We ran PBEsol on neutral tungsten on the scandium site in Ra2ScWO6 (space group Fm-3m) (40-atom simulation cell) and found that its density of electronic states g(E) within roughly 0.4 eV on either side of the Fermi level is 0.262 states/eV per atom. When the (10-11) face of Co2PdNi2 (space group R-3m) (t_film = 6.6 Å) is calculated with PET-OMat-S (machine-learned potential), the surface energy γ is 2.08 J/m². When the (110) surface of Ca4AuZn (space group P4/mmm) (10.3 Å film) is calculated with r2SCAN+D3(BJ)-ATM, the E_vac − EF is 2.92 eV. When NaMg2AlS4 (space group I-42m) is calculated with PBEsol, the average volume per atom is 22.5 Å³/atom. When neutral indium on the tungsten site in Ti4WIn3 (space group P4/mmm) (32 atoms per supercell, pure elements as reference) is calculated with r2SCAN+SOC, the formation energy is 0.17 eV. We ran r2SCAN on a neutral phosphorus-site vacancy (site 3 of 3) in Ga4P3Sb (space group P3m1) (32-atom simulation cell) and found that its average outward movement of the atoms coordinating the defect site is -0.143 angstrom and its max. displacement of host atoms is 0.488 angstrom. When YBi3O4Se2 (space group Amm2) is calculated with r2SCAN+rVV10 (remark: doubtful), the electron band mass is 0.64 m0. We ran HISS on a neutral O vacancy (3-fold site) in CuTi2O5 (space group C2/c) (32-atom cell) (remark: doubtful) and found that its calculated maximum bandgap in the neighbourhood of the Fermi energy is 1.400 eV. We ran PET-MAD-S 1.6 (machine-learned potential) on GaB2As2Sb (space group Imm2) and found that its ΔEf is 0.05 eV per atom. When substitutional selenium on the chlorine site in Cs2TlRhCl6 (space group Fm-3m) (1 in every 24 substituted) is calculated with TASK, the total spin magnetic moment of the cell is 1 μ_B and the highest spin moment of any atom is 0.418 μ_B. We ran r2SCAN+SOC on substitutional arsenic on the sulfur site (next to 3 Mo) in TiMo3S2Se6 (space group Cm) (1 in every 4 substituted) (remark: doubtful: it includes the strain energy of another functional's geometry) and found that its substitution energy is 1.84 eV. When Pd20Te7 (space group R-3) is calculated with MACE-MPA-0 (machine-learned potential), the ΔEf is -0.30 eV per atom. When Sb substituting for As in La2AsSe (space group I41/amd) (1 in 8) is calculated with LDA, the density of electronic states g(E) within roughly 0.4 eV on either side of the Fermi level is 0.378 states/eV per atom. We ran r2SCAN+rVV10 on a neutral Te vacancy (site 3 of 4) in TaWSe2Te2 (space group P3m1) (36-atom cell) and found that its density of electronic states g(E) within roughly 0.4 eV on either side of the Fermi level is 0.395 states/eV per atom. When substitutional carbon on the boron site (3-fold site) in Nb3B4 (space group C2/m) (1 in every 20 substituted) is calculated with r2SCAN, the substitution energy is 2.33 eV. We ran optB88-vdW on a 2D sheet of TiSnPt2Se8 (space group Cm) (3L) (remark: doubtful: the reference from which the result counts may be unsound) and found that its valence band maximum below the vacuum level is 5.56 eV. When KNa2AsO4 (space group I-42m) is calculated with PBEsol, the ΔEf is -1.75 eV per atom. When substitutional nickel on the rhodium site in C15 LaRh2 (space group Fd-3m) (1 in every 16 substituted) is calculated with PBEsol (remark: doubtful: the average over energy may be far from the value at the Fermi level itself, and can even change the other way), the density of electronic states g(E) within roughly 0.4 eV on either side of the Fermi level is 0.627 states/eV per atom. We ran MS-B86bl on the (001) face of Cd2SiO4 (cadmium orthosilicate) (space group Fddd) (t_film = 14.8 Å) (remark: doubtful: it includes the strain energy of another functional's geometry) and found that its surface energy γ is 0.67 J/m². When AuIn2Sn2Sb (space group R-3m) is calculated with HSE06, the density of electronic states g(E) within roughly 0.2 eV on either side of the Fermi level is 0.356 states/eV per atom. We ran revTPSS on Si substituting for In (4-fold site) in tetragonal InTe (space group I4/mcm) (25% Si) and found that its calculated energy of the lowest unoccupied state relative to the highest occupied state is 0.000 eV. We ran r2SCAN+D3(BJ)-ATM on the (100) surface of La4Sn2O (space group I4/mmm) (7.2 Å film) and found that its E_vac − EF is 2.90 eV. When substitutional hafnium on the magnesium site in chalcopyrite magnesium germanium phosphide (1 in every 8 substituted) is calculated with LDA (remark: doubtful: it includes the strain energy of another functional's geometry), the substitution energy is 1.27 eV. When substitutional aluminum on the germanium site in Pt2Ge (space group I4/mmm) (1 in every 8 substituted) is calculated with MACE-MPA-0 (machine-learned potential), the substitution energy is -1.25 eV.